Relaxed structures from a DFT study of these cases:
- a layer of atomic O on the ferromagnetic Co(0001) surface; 4.2 O atoms/nm²
- subsurface interstitial O under the ferromagnetic Co(0001) surface
- inward diffusion of O at the ferromagnetic Co(0001) surface
- outward diffusion of O at the ferromagnetic Co(0001) surface
- the transition state for diffusion of O into the ferromagnetic Co(0001) surface

They can include metastable forms, forms that only their symmetry keeps from distorting, and reference structures, such as a clean host or a free molecule. Many lattices were held, and may come from another functional. Learned potentials proposed many of the starting structures, and made any amorphous part.

A slab (54 Co and 2 O atoms, net moment 86.5 μB), relaxed in rev-vdW-DF2 with the first 18 atoms held:
56
Lattice="7.4199 0 0 -3.7099 6.4258 0 0 0 23.5" pbc="T T F"
Co 0 1.428 5.5
Co 2.473 1.428 5.5
Co 4.947 1.428 5.5
Co -1.237 3.57 5.5
Co 1.237 3.57 5.5
Co 3.71 3.57 5.5
Co -2.473 5.712 5.5
Co 0 5.712 5.5
Co 2.473 5.712 5.5
Co 1.237 0.714 7.497
Co 3.71 0.714 7.497
Co 6.183 0.714 7.497
Co 0 2.856 7.497
Co 2.473 2.856 7.497
Co 4.947 2.856 7.497
Co -1.237 4.998 7.497
Co 1.237 4.998 7.497
Co 3.71 4.998 7.497
Co 0.001 1.427 9.515
Co 2.473 1.428 9.529
Co 4.945 1.427 9.515
Co -1.237 3.57 9.516
Co 1.238 3.569 9.515
Co 3.708 3.569 9.515
Co -2.474 5.714 9.515
Co 0 5.714 9.515
Co 2.473 5.712 9.527
Co 1.236 0.713 11.505
Co 3.71 0.714 11.505
Co 6.183 0.718 11.498
Co 0.003 2.854 11.492
Co 2.473 2.856 11.505
Co 4.943 2.854 11.492
Co -1.237 5.001 11.492
Co 1.233 4.996 11.499
Co 3.713 4.996 11.498
Co 0.001 1.423 13.524
Co 2.473 1.428 13.53
Co 4.945 1.423 13.524
Co -1.237 3.57 13.491
Co 1.241 3.571 13.523
Co 3.705 3.571 13.524
Co -2.477 5.715 13.524
Co 0.003 5.715 13.523
Co 2.473 5.712 13.504
Co -0.029 2.872 15.423
Co 4.975 2.872 15.423
Co -1.237 4.965 15.423
Co 1.217 0.702 15.516
Co 3.73 0.702 15.515
Co 6.183 0.757 15.506
Co 2.473 2.879 15.515
Co 1.199 4.976 15.505
Co 3.747 4.976 15.506
O 2.473 5.711 16.629
O 2.474 1.428 16.659

A slab (54 Co and 2 O atoms, net moment 86.9 μB), relaxed in rev-vdW-DF2 with the first 18 atoms held:
56
Lattice="7.4199 0 0 -3.7099 6.4258 0 0 0 23.5" pbc="T T F"
Co 0 1.428 5.5
Co 2.473 1.428 5.5
Co 4.947 1.428 5.5
Co -1.237 3.57 5.5
Co 1.237 3.57 5.5
Co 3.71 3.57 5.5
Co -2.473 5.712 5.5
Co 0 5.712 5.5
Co 2.473 5.712 5.5
Co 1.237 0.714 7.497
Co 3.71 0.714 7.497
Co 6.183 0.714 7.497
Co 0 2.856 7.497
Co 2.473 2.856 7.497
Co 4.947 2.856 7.497
Co -1.237 4.998 7.497
Co 1.237 4.998 7.497
Co 3.71 4.998 7.497
Co 0 1.426 9.514
Co 2.476 1.429 9.519
Co 4.945 1.429 9.517
Co -1.239 3.568 9.515
Co 1.24 3.57 9.516
Co 3.71 3.569 9.517
Co -2.475 5.713 9.514
Co 0.002 5.714 9.516
Co 2.475 5.713 9.525
Co 1.241 0.717 11.495
Co 3.711 0.714 11.506
Co 6.179 0.718 11.504
Co 0.003 2.857 11.489
Co 2.474 2.857 11.506
Co 4.944 2.854 11.504
Co -1.234 5 11.49
Co 1.235 4.997 11.503
Co 3.711 4.993 11.504
Co -0.004 1.429 13.496
Co 2.481 1.433 13.534
Co -1.24 3.568 13.49
Co 1.239 3.575 13.511
Co -2.474 5.708 13.496
Co 0.006 5.711 13.511
Co 2.474 5.713 13.504
Co 4.946 1.425 13.554
Co 3.707 3.571 13.554
Co 1.233 0.712 15.408
Co -0.01 2.862 15.42
Co -1.237 4.987 15.42
Co 3.658 0.684 15.546
Co 6.216 0.759 15.512
Co 2.422 2.827 15.546
Co 4.982 2.877 15.54
Co 1.191 4.972 15.511
Co 3.764 5.004 15.512
O 2.464 5.707 16.633
O 3.731 2.155 16.689

A slab (54 Co and 2 O atoms, net moment 87.7 μB), relaxed in rev-vdW-DF2 with the first 18 atoms held:
56
Lattice="7.4199 0 0 -3.7099 6.4258 0 0 0 23.5" pbc="T T F"
Co 0 1.428 5.5
Co 2.473 1.428 5.5
Co 4.947 1.428 5.5
Co -1.237 3.57 5.5
Co 1.237 3.57 5.5
Co 3.71 3.57 5.5
Co -2.473 5.712 5.5
Co 0 5.712 5.5
Co 2.473 5.712 5.5
Co 1.237 0.714 7.497
Co 3.71 0.714 7.497
Co 6.183 0.714 7.497
Co 0 2.856 7.497
Co 2.473 2.856 7.497
Co 4.947 2.856 7.497
Co -1.237 4.998 7.497
Co 1.237 4.998 7.497
Co 3.71 4.998 7.497
Co -0.001 1.429 9.514
Co 2.475 1.427 9.519
Co 4.944 1.427 9.518
Co -1.236 3.57 9.514
Co 1.235 3.571 9.514
Co 3.709 3.567 9.516
Co -2.471 5.714 9.516
Co 0 5.715 9.518
Co 2.469 5.714 9.521
Co 1.232 0.723 11.499
Co 3.712 0.713 11.512
Co 6.186 0.724 11.503
Co 0 2.856 11.496
Co 2.463 2.856 11.499
Co 4.954 2.853 11.498
Co -1.23 4.993 11.499
Co 1.23 4.991 11.503
Co 3.708 4.999 11.478
Co -0.008 1.445 13.55
Co 2.47 1.43 13.511
Co 4.954 1.431 13.539
Co 3.71 3.499 13.477
Co -1.225 3.563 13.539
Co 1.218 3.569 13.55
Co -2.412 5.747 13.477
Co 0.001 5.704 13.539
Co 2.394 5.758 13.486
O 3.696 5.005 14.572
Co 3.687 0.728 15.444
Co 1.284 0.743 15.503
Co 2.472 2.801 15.503
Co 4.979 2.838 15.544
Co -0.006 2.86 15.481
Co -1.205 4.979 15.544
Co 6.171 0.79 15.626
Co 1.165 4.971 15.626
Co 3.95 4.86 16.429
O 2.352 5.782 16.807

A slab (54 Co and 2 O atoms, net moment 87.7 μB), relaxed in rev-vdW-DF2 with the first 18 atoms held:
56
Lattice="7.4199 0 0 -3.7099 6.4258 0 0 0 23.5" pbc="T T F"
Co 0 1.428 5.5
Co 2.473 1.428 5.5
Co 4.947 1.428 5.5
Co -1.237 3.57 5.5
Co 1.237 3.57 5.5
Co 3.71 3.57 5.5
Co -2.473 5.712 5.5
Co 0 5.712 5.5
Co 2.473 5.712 5.5
Co 1.237 0.714 7.497
Co 3.71 0.714 7.497
Co 6.183 0.714 7.497
Co 0 2.856 7.497
Co 2.473 2.856 7.497
Co 4.947 2.856 7.497
Co -1.237 4.998 7.497
Co 1.237 4.998 7.497
Co 3.71 4.998 7.497
Co 0 1.428 9.515
Co 2.476 1.43 9.523
Co 4.945 1.429 9.519
Co -1.237 3.57 9.516
Co 1.238 3.567 9.51
Co 3.71 3.568 9.519
Co -2.473 5.712 9.515
Co -0.002 5.715 9.51
Co 2.472 5.711 9.519
Co 1.239 0.716 11.498
Co 3.714 0.712 11.506
Co 6.18 0.718 11.499
Co 0.003 2.859 11.5
Co 2.473 2.86 11.506
Co 4.944 2.855 11.507
Co -1.233 4.999 11.5
Co 1.221 4.989 11.485
Co 3.712 4.993 11.499
Co 2.398 5.669 13.441
Co 2.498 1.442 13.501
Co 4.944 1.44 13.54
Co -0.009 1.506 13.493
Co -1.223 3.578 13.522
Co 1.237 3.585 13.548
Co 3.719 3.562 13.541
Co -2.41 5.665 13.492
Co 0.013 5.704 13.548
O 3.662 6.397 14.695
Co 3.712 0.737 15.464
Co 2.494 2.846 15.464
Co -0.002 2.892 15.508
Co 4.973 2.872 15.479
Co -1.207 4.979 15.508
Co 1.409 0.814 15.556
Co 1.163 4.955 15.622
Co 6.049 0.862 15.837
Co 3.77 4.808 15.84
O 2.356 5.646 16.824

A slab (54 Co and 2 O atoms, net moment 87.5 μB), relaxed in rev-vdW-DF2 with the first 18 atoms held:
56
Lattice="7.4199 0 0 -3.7099 6.4258 0 0 0 23.5" pbc="T T F"
Co 0 1.428 5.5
Co 2.473 1.428 5.5
Co 4.947 1.428 5.5
Co -1.237 3.57 5.5
Co 1.237 3.57 5.5
Co 3.71 3.57 5.5
Co -2.473 5.712 5.5
Co 0 5.712 5.5
Co 2.473 5.712 5.5
Co 1.237 0.714 7.497
Co 3.71 0.714 7.497
Co 6.183 0.714 7.497
Co 0 2.856 7.497
Co 2.473 2.856 7.497
Co 4.947 2.856 7.497
Co -1.237 4.998 7.497
Co 1.237 4.998 7.497
Co 3.71 4.998 7.497
Co -0.013 1.435 9.508
Co 2.473 1.439 9.513
Co 4.959 1.435 9.508
Co -1.237 3.555 9.507
Co 1.237 3.571 9.524
Co 3.709 3.571 9.524
Co -2.482 5.708 9.511
Co 0.009 5.708 9.511
Co 2.473 5.712 9.535
Co 6.183 0.719 11.538
Co 1.142 0.768 11.455
Co 3.804 0.768 11.455
Co -0.002 2.851 11.53
Co 2.473 2.886 11.516
Co 4.948 2.851 11.53
Co -1.237 4.888 11.453
Co 1.258 4.984 11.525
Co 3.688 4.984 11.525
O -1.237 6.418 12.566
Co -0.025 1.436 13.602
Co 4.972 1.436 13.602
Co 2.473 1.56 13.642
Co -1.237 3.54 13.578
Co 1.238 3.579 13.593
Co 3.709 3.579 13.593
Co 2.473 5.715 13.589
Co -2.575 5.647 13.684
Co 0.102 5.647 13.684
Co -0.006 2.859 15.527
Co 4.952 2.859 15.527
Co 1.259 0.735 15.554
Co 3.688 0.734 15.554
Co 6.183 0.767 15.628
Co 2.473 2.839 15.561
Co -1.237 4.971 15.565
Co 1.204 4.963 15.657
Co 3.743 4.963 15.657
O 2.474 5.732 16.769

A slab (54 Co and 2 O atoms, net moment 86.9 μB), relaxed in rev-vdW-DF2 with the first 18 atoms held:
56
Lattice="7.4199 0 0 -3.7099 6.4258 0 0 0 23.5" pbc="T T F"
Co 0 1.428 5.5
Co 2.473 1.428 5.5
Co 4.947 1.428 5.5
Co -1.237 3.57 5.5
Co 1.237 3.57 5.5
Co 3.71 3.57 5.5
Co -2.473 5.712 5.5
Co 0 5.712 5.5
Co 2.473 5.712 5.5
Co 1.237 0.714 7.497
Co 3.71 0.714 7.497
Co 6.183 0.714 7.497
Co 0 2.856 7.497
Co 2.473 2.856 7.497
Co 4.947 2.856 7.497
Co -1.237 4.998 7.497
Co 1.237 4.998 7.497
Co 3.71 4.998 7.497
Co 0 1.427 9.531
Co 2.454 1.439 9.516
Co 4.964 1.438 9.513
Co -1.236 3.551 9.515
Co 1.236 3.554 9.517
Co 3.709 3.572 9.541
Co -2.491 5.723 9.517
Co 0 5.713 9.476
Co 2.489 5.722 9.524
Co 3.71 0.856 11.421
Co -1.353 4.929 11.426
Co 1.348 4.933 11.439
Co 1.214 0.725 11.55
Co 0.001 2.827 11.544
Co 6.205 0.726 11.552
Co 2.468 2.858 11.558
Co 4.95 2.854 11.551
Co 3.709 5.004 11.568
O -0.011 5.729 12.31
Co -0.003 1.416 13.606
Co 2.482 1.428 13.624
Co 4.948 1.424 13.627
Co -1.246 3.559 13.615
Co 1.248 3.56 13.633
Co 3.71 3.567 13.59
Co 2.496 5.697 13.649
Co -2.479 5.689 13.655
Co 0.033 5.683 14.091
Co 2.47 2.837 15.541
Co 4.945 2.851 15.533
Co 1.259 0.729 15.558
Co 6.177 0.762 15.644
Co -0.012 2.847 15.553
Co 3.67 0.801 15.729
Co -1.3 4.94 15.735
Co 3.743 4.963 15.651
Co 1.229 4.908 15.864
O 2.556 5.766 16.826

A slab (54 Co and 2 O atoms, net moment 85.9 μB), relaxed in rev-vdW-DF2 with the first 18 atoms held:
56
Lattice="7.4199 0 0 -3.7099 6.4258 0 0 0 23.5" pbc="T T F"
Co 0 1.428 5.5
Co 2.473 1.428 5.5
Co 4.947 1.428 5.5
Co -1.237 3.57 5.5
Co 1.237 3.57 5.5
Co 3.71 3.57 5.5
Co -2.473 5.712 5.5
Co 0 5.712 5.5
Co 2.473 5.712 5.5
Co 1.237 0.714 7.497
Co 3.71 0.714 7.497
Co 6.183 0.714 7.497
Co 0 2.856 7.497
Co 2.473 2.856 7.497
Co 4.947 2.856 7.497
Co -1.237 4.998 7.497
Co 1.237 4.998 7.497
Co 3.71 4.998 7.497
Co -1.236 3.57 9.263
Co 0.01 1.415 9.552
Co 2.473 1.428 9.567
Co 4.936 1.415 9.552
Co 1.253 3.568 9.552
Co 3.694 3.568 9.552
Co -2.479 5.727 9.552
Co 0.006 5.727 9.552
Co 2.474 5.712 9.573
O -1.236 3.57 11.022
Co 1.23 0.71 11.57
Co 3.717 0.71 11.57
Co 6.184 0.689 11.591
Co 2.474 2.864 11.57
Co 1.259 5.011 11.591
Co 3.688 5.011 11.591
Co 0.165 2.761 11.745
Co 4.783 2.761 11.745
Co -1.236 5.188 11.745
Co 2.474 1.428 13.621
Co -0.01 1.401 13.683
Co 4.958 1.401 13.683
Co -1.236 3.57 13.685
Co 1.255 3.593 13.683
Co 3.692 3.593 13.683
Co -2.502 5.716 13.683
Co 0.029 5.716 13.683
Co 2.474 5.712 13.673
Co 1.27 0.733 15.588
Co 3.678 0.733 15.588
Co 2.474 2.818 15.588
Co -0.001 2.857 15.595
Co 4.949 2.857 15.595
Co -1.236 4.996 15.595
Co 6.184 0.768 15.704
Co 1.19 4.971 15.704
Co 3.757 4.971 15.704
O 2.473 5.712 16.813

A slab (54 Co and 2 O atoms, net moment 87.4 μB), relaxed in rev-vdW-DF2 with the first 18 atoms held:
56
Lattice="7.4199 0 0 -3.7099 6.4258 0 0 0 23.5" pbc="T T F"
Co 0 1.428 5.5
Co 2.473 1.428 5.5
Co 4.947 1.428 5.5
Co -1.237 3.57 5.5
Co 1.237 3.57 5.5
Co 3.71 3.57 5.5
Co -2.473 5.712 5.5
Co 0 5.712 5.5
Co 2.473 5.712 5.5
Co 1.237 0.714 7.497
Co 3.71 0.714 7.497
Co 6.183 0.714 7.497
Co 0 2.856 7.497
Co 2.473 2.856 7.497
Co 4.947 2.856 7.497
Co -1.237 4.998 7.497
Co 1.237 4.998 7.497
Co 3.71 4.998 7.497
Co 0.012 1.436 9.508
Co 2.462 1.435 9.51
Co 4.946 1.437 9.514
Co -1.237 3.571 9.525
Co 1.237 3.556 9.508
Co 3.708 3.572 9.526
Co -2.475 5.713 9.526
Co -0.007 5.708 9.514
Co 2.481 5.708 9.519
Co 1.237 0.719 11.533
Co 3.622 0.765 11.458
Co 6.277 0.77 11.458
Co 0.006 2.853 11.529
Co 2.47 2.854 11.533
Co 4.943 2.882 11.515
Co 1.236 4.89 11.458
Co -1.26 4.989 11.515
Co 3.733 4.985 11.527
O 1.248 6.42 12.588
Co 0.014 1.441 13.602
Co 2.448 1.444 13.586
Co -1.24 3.573 13.57
Co 1.234 3.553 13.602
Co 3.709 3.575 13.586
Co -2.477 5.711 13.587
Co 4.952 1.55 13.675
Co -0.101 5.648 13.675
Co 2.585 5.649 13.689
Co 1.262 0.732 15.532
Co 2.471 2.828 15.532
Co -0.01 2.863 15.529
Co 3.668 0.74 15.561
Co 4.95 2.878 15.565
Co -1.253 4.986 15.565
Co 3.756 4.973 15.645
Co 6.187 0.781 15.662
Co 1.182 4.964 15.662
O 2.487 5.706 16.757

A slab (54 Co and 2 O atoms, net moment 86.8 μB), relaxed in rev-vdW-DF2 with the first 18 atoms held:
56
Lattice="7.4199 0 0 -3.7099 6.4258 0 0 0 23.5" pbc="T T F"
Co 0 1.428 5.5
Co 2.473 1.428 5.5
Co 4.947 1.428 5.5
Co -1.237 3.57 5.5
Co 1.237 3.57 5.5
Co 3.71 3.57 5.5
Co -2.473 5.712 5.5
Co 0 5.712 5.5
Co 2.473 5.712 5.5
Co 1.237 0.714 7.497
Co 3.71 0.714 7.497
Co 6.183 0.714 7.497
Co 0 2.856 7.497
Co 2.473 2.856 7.497
Co 4.947 2.856 7.497
Co -1.237 4.998 7.497
Co 1.237 4.998 7.497
Co 3.71 4.998 7.497
Co -0.001 1.427 9.515
Co 2.474 1.427 9.517
Co 4.947 1.427 9.51
Co -1.237 3.57 9.516
Co 1.237 3.572 9.515
Co 3.71 3.571 9.516
Co -2.474 5.711 9.516
Co 0.001 5.712 9.51
Co 2.473 5.712 9.518
Co 1.236 0.71 11.501
Co 3.714 0.712 11.508
Co 6.178 0.71 11.507
Co 0.001 2.855 11.501
Co 2.476 2.859 11.501
Co 4.944 2.856 11.493
Co -1.237 5 11.493
Co 1.237 5.005 11.508
Co 3.708 4.999 11.501
Co -0.073 1.389 13.492
Co 2.533 1.393 13.485
Co 4.948 1.42 13.53
Co -1.257 3.582 13.496
Co 3.723 3.592 13.508
Co 1.234 3.653 13.492
Co -2.486 5.69 13.508
Co 0.008 5.715 13.53
Co 2.467 5.716 13.551
O 1.196 2.166 14.794
Co 3.724 0.706 15.49
Co 4.961 2.857 15.457
Co -1.23 4.985 15.457
Co 1.296 0.5 15.57
Co 6.147 0.746 15.587
Co 2.689 2.912 15.57
Co -0.207 2.976 15.635
Co 1.192 5.014 15.587
Co 3.763 4.968 15.606
O 2.484 5.706 16.72

A slab (54 Co and 2 O atoms, net moment 85.8 μB), relaxed in rev-vdW-DF2 with the first 18 atoms held:
56
Lattice="7.4199 0 0 -3.7099 6.4258 0 0 0 23.5" pbc="T T F"
Co 0 1.428 5.5
Co 2.473 1.428 5.5
Co 4.947 1.428 5.5
Co -1.237 3.57 5.5
Co 1.237 3.57 5.5
Co 3.71 3.57 5.5
Co -2.473 5.712 5.5
Co 0 5.712 5.5
Co 2.473 5.712 5.5
Co 1.237 0.714 7.497
Co 3.71 0.714 7.497
Co 6.183 0.714 7.497
Co 0 2.856 7.497
Co 2.473 2.856 7.497
Co 4.947 2.856 7.497
Co -1.237 4.998 7.497
Co 1.237 4.998 7.497
Co 3.71 4.998 7.497
Co -0.001 1.425 9.512
Co 2.472 1.429 9.517
Co 4.946 1.425 9.515
Co -1.238 3.57 9.514
Co 1.239 3.573 9.512
Co 3.707 3.571 9.516
Co -2.476 5.714 9.516
Co 0.002 5.714 9.515
Co 2.472 5.713 9.52
Co 1.237 0.713 11.506
Co 3.706 0.717 11.502
Co 6.182 0.714 11.504
Co 0.01 2.85 11.484
Co 2.475 2.856 11.506
Co 4.941 2.852 11.492
Co -1.235 5.004 11.492
Co 1.236 4.999 11.504
Co 3.703 5.002 11.503
Co -0.007 1.407 13.518
Co 2.461 1.436 13.526
Co 4.944 1.419 13.521
Co -1.19 3.543 13.452
Co 1.251 3.587 13.519
Co 3.711 3.563 13.493
Co -2.466 5.716 13.492
Co 0.006 5.719 13.521
Co 2.447 5.727 13.528
O 4.451 4.569 15.143
Co -0.005 2.857 15.439
Co 3.658 0.743 15.459
Co 1.212 0.757 15.487
Co 4.976 2.783 15.462
Co 2.423 2.857 15.488
Co -1.16 5.008 15.46
Co 6.147 0.783 15.572
Co 1.154 4.994 15.572
Co 3.379 5.178 16.448
O 1.89 6.047 16.944

A slab (54 Co and 2 O atoms, net moment 85.8 μB), relaxed in rev-vdW-DF2 with the first 18 atoms held:
56
Lattice="7.4199 0 0 -3.7099 6.4258 0 0 0 23.5" pbc="T T F"
Co 0 1.428 5.5
Co 2.473 1.428 5.5
Co 4.947 1.428 5.5
Co -1.237 3.57 5.5
Co 1.237 3.57 5.5
Co 3.71 3.57 5.5
Co -2.473 5.712 5.5
Co 0 5.712 5.5
Co 2.473 5.712 5.5
Co 1.237 0.714 7.497
Co 3.71 0.714 7.497
Co 6.183 0.714 7.497
Co 0 2.856 7.497
Co 2.473 2.856 7.497
Co 4.947 2.856 7.497
Co -1.237 4.998 7.497
Co 1.237 4.998 7.497
Co 3.71 4.998 7.497
Co -0.001 1.427 9.513
Co 2.471 1.43 9.515
Co 4.947 1.43 9.516
Co -1.238 3.571 9.517
Co 1.237 3.571 9.512
Co 3.711 3.571 9.516
Co -2.474 5.71 9.515
Co -0.001 5.711 9.516
Co 2.474 5.711 9.523
Co 1.235 0.706 11.495
Co 3.711 0.714 11.49
Co 6.181 0.713 11.499
Co -0.001 2.857 11.492
Co 2.48 2.861 11.495
Co 4.945 2.855 11.506
Co -1.237 5 11.506
Co 1.237 5.001 11.499
Co 3.711 4.998 11.507
Co 0.001 1.419 13.498
Co 2.477 1.426 13.481
Co 4.952 1.423 13.501
Co -1.23 3.566 13.518
Co 1.245 3.574 13.498
Co 0.007 5.71 13.501
Co 2.483 5.707 13.515
Co 3.721 3.582 13.553
Co -2.478 5.697 13.554
Co 1.265 0.747 15.422
Co 3.676 0.734 15.414
Co 0.035 2.836 15.414
Co 2.459 2.816 15.421
Co 6.177 0.764 15.497
Co 4.965 2.812 15.516
Co -1.189 5.005 15.516
Co 1.192 4.98 15.497
Co 3.74 4.98 15.723
O -2.331 4.203 16.714
O 2.37 5.774 16.661

A slab (54 Co and 2 O atoms, net moment 85.4 μB), relaxed in rev-vdW-DF2 with the first 18 atoms held:
56
Lattice="7.4199 0 0 -3.7099 6.4258 0 0 0 23.5" pbc="T T F"
Co 0 1.428 5.5
Co 2.473 1.428 5.5
Co 4.947 1.428 5.5
Co -1.237 3.57 5.5
Co 1.237 3.57 5.5
Co 3.71 3.57 5.5
Co -2.473 5.712 5.5
Co 0 5.712 5.5
Co 2.473 5.712 5.5
Co 1.237 0.714 7.497
Co 3.71 0.714 7.497
Co 6.183 0.714 7.497
Co 0 2.856 7.497
Co 2.473 2.856 7.497
Co 4.947 2.856 7.497
Co -1.237 4.998 7.497
Co 1.237 4.998 7.497
Co 3.71 4.998 7.497
Co -0.002 1.427 9.51
Co 2.475 1.427 9.511
Co 4.947 1.426 9.518
Co -1.236 3.569 9.515
Co 1.237 3.572 9.51
Co 3.709 3.569 9.512
Co -2.473 5.713 9.512
Co 0.002 5.713 9.518
Co 2.471 5.713 9.522
Co 1.235 0.72 11.497
Co 3.709 0.715 11.5
Co 6.184 0.712 11.503
Co 0.009 2.851 11.501
Co 2.467 2.855 11.497
Co 4.945 2.851 11.499
Co -1.233 5.002 11.499
Co 1.239 4.999 11.503
Co 3.707 5 11.493
Co -0.003 1.426 13.537
Co 2.461 1.436 13.52
Co 4.953 1.401 13.52
Co -1.168 3.531 13.46
Co 3.643 3.537 13.469
Co 1.237 3.574 13.537
Co 0.026 5.721 13.52
Co 2.46 5.72 13.522
Co -2.477 5.787 13.469
O 4.908 4.308 14.768
Co 3.667 0.74 15.458
Co 1.25 0.767 15.496
Co 0.034 2.837 15.498
Co 2.434 2.819 15.496
Co 6.171 0.756 15.562
Co 4.962 2.655 15.591
Co 1.196 4.989 15.562
Co -1.054 5.087 15.591
Co 3.583 5.072 15.709
O 2.331 5.796 16.782

A slab (54 Co and 2 O atoms, net moment 87.1 μB), relaxed in rev-vdW-DF2 with the first 18 atoms held:
56
Lattice="7.4199 0 0 -3.7099 6.4258 0 0 0 23.5" pbc="T T F"
Co 0 1.428 5.5
Co 2.473 1.428 5.5
Co 4.947 1.428 5.5
Co -1.237 3.57 5.5
Co 1.237 3.57 5.5
Co 3.71 3.57 5.5
Co -2.473 5.712 5.5
Co 0 5.712 5.5
Co 2.473 5.712 5.5
Co 1.237 0.714 7.497
Co 3.71 0.714 7.497
Co 6.183 0.714 7.497
Co 0 2.856 7.497
Co 2.473 2.856 7.497
Co 4.947 2.856 7.497
Co -1.237 4.998 7.497
Co 1.237 4.998 7.497
Co 3.71 4.998 7.497
Co 2.473 1.434 9.546
Co -1.237 3.527 9.462
Co 1.241 3.569 9.541
Co 3.706 3.569 9.541
Co -2.509 5.734 9.465
Co 0.036 5.734 9.466
Co 0 1.426 9.551
Co 4.947 1.426 9.551
Co 2.474 5.713 9.56
Co -1.237 4.991 11.197
Co 1.224 0.722 11.541
Co 3.723 0.722 11.541
Co 0.004 2.844 11.533
Co 4.943 2.844 11.532
Co 1.249 5.008 11.543
Co 3.698 5.008 11.543
Co 6.183 0.72 11.573
Co 2.473 2.86 11.557
O -1.235 5.052 12.956
Co 0.003 1.444 13.615
Co 4.945 1.444 13.615
Co 2.474 1.454 13.614
Co 1.254 3.573 13.618
Co 3.693 3.573 13.618
Co 2.474 5.711 13.611
Co -1.236 3.436 13.719
Co -2.633 5.798 13.773
Co 0.162 5.799 13.774
Co 1.271 0.779 15.615
Co 3.677 0.779 15.616
Co 6.184 0.787 15.636
Co 0.018 2.868 15.596
Co 2.474 2.854 15.559
Co 4.93 2.869 15.596
Co -1.236 5.005 15.685
Co 1.214 4.968 15.708
Co 3.734 4.969 15.708
O 2.473 5.774 16.798

A slab (54 Co and 2 O atoms, net moment 87.1 μB), relaxed in rev-vdW-DF2 with the first 18 atoms held:
56
Lattice="7.4199 0 0 -3.7099 6.4258 0 0 0 23.5" pbc="T T F"
Co 0 1.428 5.5
Co 2.473 1.428 5.5
Co 4.947 1.428 5.5
Co -1.237 3.57 5.5
Co 1.237 3.57 5.5
Co 3.71 3.57 5.5
Co -2.473 5.712 5.5
Co 0 5.712 5.5
Co 2.473 5.712 5.5
Co 1.237 0.714 7.497
Co 3.71 0.714 7.497
Co 6.183 0.714 7.497
Co 0 2.856 7.497
Co 2.473 2.856 7.497
Co 4.947 2.856 7.497
Co -1.237 4.998 7.497
Co 1.237 4.998 7.497
Co 3.71 4.998 7.497
Co -0.003 1.425 9.519
Co 2.474 1.429 9.516
Co 4.95 1.425 9.519
Co -1.237 3.566 9.517
Co 1.238 3.569 9.513
Co 3.709 3.569 9.513
Co -2.477 5.714 9.516
Co 0.004 5.714 9.516
Co 2.473 5.716 9.526
Co 1.237 0.725 11.5
Co 3.71 0.725 11.5
Co 6.184 0.712 11.524
Co 0.011 2.851 11.499
Co 2.474 2.857 11.499
Co 4.936 2.851 11.499
Co -1.236 4.999 11.473
Co 1.249 4.988 11.501
Co 3.699 4.988 11.5
Co -0.003 1.43 13.546
Co 4.95 1.43 13.546
Co 2.474 1.452 13.536
Co -1.236 3.495 13.465
Co -2.56 5.753 13.46
Co 0.088 5.753 13.459
Co 1.251 3.566 13.553
Co 3.696 3.566 13.553
Co 2.474 5.706 13.557
O -1.236 5.045 14.516
Co 1.256 0.745 15.516
Co 3.692 0.745 15.517
Co 0.008 2.83 15.526
Co 2.474 2.83 15.485
Co 4.94 2.83 15.526
Co 6.184 0.757 15.562
Co 1.192 4.974 15.63
Co 3.756 4.975 15.629
Co -1.236 4.895 16.327
O 2.474 5.735 16.725
